* AgTiF₆ (P1̄), +1% (001) biaxial strain: PBEsol (remark: without LO-TO splitting) highest optical phonon frequency at Γ 619 cm^-1
* Ga₂NiRh₃ (P3̄m1): r2SCAN cell volume per atom 13.2 A^3/atom
* ZnCu₃Sc₂ (P3̄m1), keeping the Sc₂Ir₃Zn lattice: HSE06 calculated energy gap 0.00 eV
* Sn₂CdPtBa (Imm2): r2SCAN D(E) averaged from about 0.2 eV below to about 0.2 eV above EF 0.434 states/eV per atom